- (3̄12) twinning boundary in the β polymorph of Ga₂O₃: r2SCAN (remark: from thin grains and few k-points, so it can be tenths of an eV off; the two grains' band edges are offset, which narrows the gap; a lower structure may exist) highest occupied level relative to the bulk valence band maximum -0.02 eV, lowest empty level relative to the bulk conduction band minimum -0.12 eV